{"compound": "B4 zinc oxide", "system": "oxygen interstitial, charge +1, spin 1/2, about C1 symmetry, nucleus: Zn with 4 O at 1.92 to 2.10 Å, 2.1 Å from the atom with the most spin", "method": "HSE06", "remark": "the isotropic part lacks core polarization", "principal ⁶⁷Zn hyperfine value (smallest in size) [MHz]": -5.24, "principal ⁶⁷Zn hyperfine value (middle in size) [MHz]": -12.5, "principal ⁶⁷Zn hyperfine value (largest in size) [MHz]": -14.1}
{"compound": "monoclinic IGZO (InGaZnO4)", "space_group": "P2/m", "system": "complex formed by a gallium-site vacancy and a tin-on-indium substitution, Ga and Zn ordered in rows, charge -1, spin 1/2, on the In site with 6 O at a mean 2.19 Å, about C1 symmetry, nucleus: Zn with 4 O at 1.95 to 2.01 Å, 1.98 Å from the atom with the most spin", "method": "HSE06", "remark": "the isotropic part lacks core polarization", "principal ⁶⁷Zn hyperfine value (smallest in size) [MHz]": -14.2, "principal ⁶⁷Zn hyperfine value (middle in size) [MHz]": -17.3, "principal ⁶⁷Zn hyperfine value (largest in size) [MHz]": -21.1}